{"formula": "TiCu2", "sg": "Fd-3m", "xc": "r²SCAN", "density of electronic states g(E) within roughly 0.4 eV on either side of the Fermi level [states/eV per atom]": 0.809, "spin polarization ratio near the Fermi energy [%]": 20.06, "largest single-site spin moment (m_max) [μ_B]": 1.421}
{"formula": "trigonal Hf3ZrSe7Te", "sg": "P3m1", "case": "neutral missing selenium atom (site 5 of 7), supercell size: 36 atoms", "xc": "mBEEF", "density of electronic states g(E) within roughly 0.4 eV on either side of the Fermi level [states/eV per atom]": 0.315}